Computed values

Calculations on the reaction O-[C3H9Si]* + Ta(NMe2)5 → O-Ta(NMe2)4* + [C3H9Si]NMe2 (Ta(NMe2)5 = pentakis(dimethylamido)tantalum) at a full inhibitor layer of (dimethylamino)trimethylsilane (bound by SiMe3(NMe2) + H* → SiC3H9* + C2H7N; 2.8 per nm²) on amorphous SiO2 with 4.1 OH per nm² (1.45 nm² cell, gas at 10 Pa) with transition-state theory on optB88-vdW//r²SCAN+rVV10 (remark: not checked against measurements; from a constrained structure, not a true saddle; one patch of a glass that a learned potential made; the slab has a lower form; with estimated vibrations) yield a log10 of the forward rate constant from the adsorbed state (s⁻¹) at 250 °C of -21.2.
Calculations on the gas-phase reaction Sn(NMe2)4 + HF → SnF(NMe2)3 + HNMe2 with ωB97M(2)//PBE0-D3(BJ) (remark: not checked against measurements) yield an enthalpy of reaction at 298 K of -63.8 kJ/mol.
Calculations on v<sub>N</sub>-Si<sub>B</sub> in BN (boron nitride) [F-43m, cubic] (charge +2, atom: B with 3 N at 1.49 to 1.50 Å, 1.8 Å from the defect) with PBEsol ΔSCF on r²SCAN geometries (remark: such values missed their lab check, which had only other elements) yield a ΔBE(B 1s) vs. defect-free bulk of 1.34 eV.
Calculations on the etch step (*C)3Si(OH) + HBr(g) → (*C)2SiBr(OH) + *CH (HBr breaking the Si-C back bond) on (0001)-oriented 4H-SiC whose topmost Si atoms each carry one OH (simulation box with 0.98 nm² in-plane area) with r²SCAN+rVV10 (remark: on the hexagonally stacked one of this polytype's two terraces; charges from the smooth valence density) yield a sum of the Bader charges of the atoms from the gas phase (products adsorbed) of -0.77 e.
With B2GP-PLYP-D3(BJ)//ωB97X-D3(BJ), we obtain for the gas-phase dissociative ionization e⁻ + TiEtCl2 → TiCl2 + C2H5⁺ + 2 e⁻ (remark: not checked against measurements) a thermochemical reaction threshold ΔE(0 K) of 10.41 eV.
Calculations on the gas-phase reaction GaF3 + H2O → GaF2(OH) + HF with ωB97M-V//PBE0-D3(BJ) (remark: not checked against measurements; the saddle lies below the separated products; the reactants first form a complex; the barrier from the reactants' complex may be much higher) yield a ΔH‡ (298 K), one step, relative to separated reactants of -33.5 kJ/mol, an activation Gibbs energy ΔG‡ at 298 K and 1 bar for a single step, with separated reactants as the zero of energy of 7 kJ/mol, an activation Gibbs energy ΔG‡ at 500 K and 1 bar for a single step, with separated reactants as the zero of energy of 36 kJ/mol and an activation Gibbs energy ΔG‡ at 700 K and 1 bar for a single step, with separated reactants as the zero of energy of 64 kJ/mol.
With r²SCAN-D4//ωB97X-D3(BJ), we obtain for the gas-phase dissociative electron attachment e⁻ + TiCl(NMe2) → Ti(NMe2)⁻ + Cl (remark: not checked against measurements) a thermochemical reaction threshold ΔE(0 K) of 4.70 eV.
With transition-state theory on optB88-vdW//r²SCAN+rVV10, we obtain for bis(cyclopentadienyl)dimethylhafnium adsorbed on a full inhibitor layer of acetic acid (bound by AcOH + OH* → C2H3O2* + H2O; 6.7 per nm²), less one molecule per cell, on amorphous HfO<sub>2</sub> with 6.7×10¹⁴ OH/cm² (1.19 nm² periodic slab, gas held at 10 Pa) (remark: not checked against measurements; one patch of a glass that a learned potential made; with estimated vibrations) a log10 θ<sub>mol</sub>,eq (fractional, non-reactive) at 250 °C of -5.9.
Calculations on interstitial molecular O<sub>2</sub> in amorphous indium gallium oxide (In:Ga = 2:1) (at a site next to a void, relaxing in charge state 0 to triplet O<sub>2</sub> with one O–In bond of 2.62 Å and the other O not bonded to any metal, Fermi level at the CBM, relative to O<sub>2</sub> gas) with DD-PBE0 (remark: a learned potential made the glass; not checked against measurements, and a related check on crystals missed; without dispersion; one site in one model) yield an E<sub>f</sub> (q = 0) of 1.42 eV, an E<sub>f</sub> (q = -1) of 0.54 eV and an E<sub>f</sub> (q = -2) of -0.01 eV.
With rev-vdW-DF2, we obtain for CN-covered Al/Sc-terminated Al<sub>3</sub>Sc(111) (slab area 1.16 × 10⁻¹⁴ cm² per cell) (remark: lies above a mixture of thinner and denser layers in rev-vdW-DF2) an electron work function at a surface coverage of 3.4 nm⁻² of 4.96 eV.
With LAK on r²SCAN geometries, we obtain for an O atom (bonded to 1 In, 2 Ga and 1 Zn; 2.95 Å from the defect) at an O vacancy (charge +2; the missing O was bonded to 3 Ga; nearest metals Ga at 1.7 Å, Ga at 2.1 Å, Ga at 2.7 Å, Ga at 2.7 Å and In at 3.3 Å) in InGaZnO<sub>4</sub> quenched into the amorphous state at 3 K ps⁻¹ (remark: such values missed their lab check; a learned potential made the glass; includes a lasting rearrangement of the glass) a ¹⁷O QCC (C_Q) of -2.38 MHz.
Calculations on a C atom (in C5H15N2Si; bonded to 3 H and Si, and to W of the surface) of reacted SiMe2(NMe2)2 (split into C5H15N2Si (on W) and CH3 (on W)) on clean W(110) surface (at a coverage of 0.88/nm²) with r²SCAN ΔSCF on r²SCAN+rVV10 geometries (remark: its lab check passed, but had no case like this; other products may be lower) yield a BE(C 1s) relative to the Fermi edge with single-line experimental calibration of 283.96 eV.
Calculations on the extrinsic stacking fault on (1 1 1) with displacement vector 1/6[1 1 -2] on each of two planes in fcc Au with r²SCAN + Landauer transport (remark: this method missed its lab check) yield a RA of 0.0406 fΩ m², an average electron reflection coefficient of 3.31 % and an area-normalised Landauer conductance, G/A of 0.8160 ×10¹⁵ S/m².
Calculations on V_O near the SiO<sub>2</sub>/4H-SiC interface, polar (0001) and (000-1) faces (4.0 Å into the a-SiO<sub>2</sub> from interface 1, (0001) Si face of 4H-SiC in contact with SiO<sub>2</sub>, bonded to 2 Si) with TASK (remark: one site in one model; one charge is only metastable; a nearby site is lower; a lower state of another sort isn't counted; the same calculation in HSE06 missed its lab check) yield an E<sub>t</sub> − E<sub>v</sub> (+2/+1), 4H-SiC of -0.49 eV and an E<sub>t</sub> − E<sub>v</sub> (+2/0), 4H-SiC of -0.66 eV.
With r²SCAN+rVV10 with HSE06 band edges, we obtain for H<sub>Se</sub> in γ-indium monoselenide [R3m, rhombohedral] (Wyckoff 3a site, 3-fold coordinated by In, mean neighbour distance 2.65 Å) (remark: such peaks were too low in GaN; this method missed its lab check on levels) a photoluminescence peak energy for radiative recombination of a valence-band hole with the defect in charge state -1 of 0.35 eV.
Calculations on an isolated Sb⁰–Sb⁰ atom pair (lowest-energy state found, zero impact parameter, as a function of c.m. collision energy) with scalar-relativistic LDA (remark: not checked against measurements) yield a classical turning point at 1 eV of 1.942 Å, a classical turning point at 3 eV of 1.880 Å, a classical turning point at 10 eV of 1.733 Å, a classical turning point at 30 eV of 1.522 Å, a classical turning point at 100 eV of 1.244 Å and a classical turning point at 300 eV of 0.998 Å.